Calculated properties

According to DFT-r2SCAN, Nb incorporated on the Si sublattice in ZrSiO₄ (space group I4₁/amd) has a distance from the Nb atom to its nearest neighbour, O (charge +1) of 1.82 Å, a displacement of the Nb atom from the lattice site (charge +1) of 0.00 Å, a distance from the Nb atom to its nearest neighbour, O (charge 0) of 1.87 Å, a displacement of the Nb atom from the lattice site (charge 0) of 0.00 Å, a distance from the Nb atom to its nearest neighbour, O (charge -1) of 1.91 Å and a displacement of the Nb atom from the lattice site (charge -1) of 0.00 Å.
At the DD-RSH-CAM level, Nb incorporated on the Zn sublattice in ZnInGaO₄ (space group R3m) (remark: this charge state isn't settled) shows a distance from the Nb atom to its nearest neighbour, O (charge +3) of 1.85 Å, a displacement of the Nb atom from the lattice site (charge +3) of 0.02 Å, a distance from the Nb atom to its nearest neighbour, O (charge +2) of 1.88 Å and a displacement of the Nb atom from the lattice site (charge +2) of 0.13 Å.
According to DFT-HSE06, Nb on La's site in hexagonal La2O3 (space group P-3m1) has a distance from the Nb atom to its nearest neighbour, O (charge -2) of 1.90 Å and a displacement of the Nb atom from the lattice site (charge -2) of 0.70 Å.
At the DD-RSH-CAM level, Nb incorporated on the Zr sublattice in ZrO₂ (space group P4₂/nmc) shows a distance from the Nb atom to its nearest neighbour, O (charge +1) of 1.90 Å, a displacement of the Nb atom from the lattice site (charge +1) of 0.00 Å, a distance from the Nb atom to its nearest neighbour, O (charge 0) of 2.00 Å, a displacement of the Nb atom from the lattice site (charge 0) of 0.00 Å, a distance from the Nb atom to its nearest neighbour, O (charge -1) of 2.14 Å and a displacement of the Nb atom from the lattice site (charge -1) of 0.00 Å.